We ran r²SCAN on Cs2LiAlCl6 (P-3m1, trigonal) and found that its heat of formation is -2.1 eV atom⁻¹. When HfNb2C2N (P3m1, trigonal) is calculated with PBEsol, the heat of formation is -1.0 eV atom⁻¹. When Hf3GaN2 (Immm, orthorhombic) is calculated with HSE06, the heat of formation is -1.0 eV atom⁻¹. We ran r²SCAN on Cu2CdVS2Se2 (Fmm2, orthorhombic) and found that its heat of formation is -0.6 eV atom⁻¹. We ran r²SCAN on Ba6TiO8 (Fm-3m) and found that its heat of formation is -2.9 eV atom⁻¹. We ran RPA@r2SCAN on BaPt4In (F-43m, cubic) and found that its heat of formation is -0.6 eV atom⁻¹. When LiFeZr2O6 (R3, rhombohedral) is calculated with WC (remark: doubtful: it includes the strain energy of another functional's geometry), the heat of formation is -2.6 eV atom⁻¹. We ran r²SCAN on CeAg2Cd (Fm-3m, cubic) (remark: doubtful) and found that its heat of formation is -0.2 eV atom⁻¹. When Al4GeO8 (C2/m) is calculated with MACE-MPA-0 (machine-learned potential), the heat of formation is -2.9 eV atom⁻¹. When Li5AgH4At2 (C222, orthorhombic) is calculated with r2SCAN+D3(BJ)-ATM, the heat of formation is -0.5 eV atom⁻¹. We ran PBEsol on ZrPdSi (F-43m, cubic) and found that its heat of formation is -0.8 eV atom⁻¹. When CuNbVO6 (P1) is calculated with HSE06, the heat of formation is -2.1 eV atom⁻¹. When YRhPt (Imma, orthorhombic) is calculated with LDA (remark: doubtful: it includes the strain energy of another functional's geometry), the heat of formation is -0.9 eV atom⁻¹. When CdZn3SeS2Te (Cm) is calculated with r²SCAN, the heat of formation is -0.7 eV atom⁻¹. We ran PET-MAD-S 1.6 (machine-learned potential) on Ti3RuAl2N2 (P3m1, trigonal) and found that its heat of formation is -1.0 eV atom⁻¹. When Rh2Ga2Ge (P-3m1) is calculated with SevenNet-0 (machine-learned potential), the heat of formation is -0.6 eV atom⁻¹. When NbNi2Si2 (I4/mmm, tetragonal) is calculated with RPA@r2SCAN, the heat of formation is -0.5 eV atom⁻¹. When Cd2Sn2BiAs3 (C2, monoclinic) is calculated with PBEsol, the heat of formation is 0.0 eV atom⁻¹. We ran HSE06 on BaSrPb2Sb2O (Imm2, orthorhombic) and found that its heat of formation is -1.0 eV atom⁻¹. We ran r2SCAN+D3(BJ) on ordered Cs0.5K0.5PO2 (C2, monoclinic) (remark: doubtful: it includes the strain energy of another functional's geometry) and found that its heat of formation is -1.8 eV atom⁻¹. When Ba2Mg3Ga (R-3m) is calculated with HSE06, the heat of formation is -0.2 eV atom⁻¹. When InGaAl2P4 (P-4m2) is calculated with PBEsol+D3, the heat of formation is -0.4 eV atom⁻¹. We ran PBEsol on Li2SrGeS4 (I-42m, tetragonal) and found that its heat of formation is -1.3 eV atom⁻¹. We ran PBEsol on YScCO (P6_3mc, hexagonal) and found that its heat of formation is -1.9 eV atom⁻¹.